Simulation summary

Q: What does DFT-r2SCAN give for the SrCu4Zn2(110) surface [Pnma, No. 62]?
A: The WF is 3.26 eV.

Q: What does isotropic Eliashberg theory in r2SCAN give for Hf7Te2S [R-3m]?
A: The T_c obtained from the isotropic Eliashberg equations with the r²SCAN functional is 2.6 K.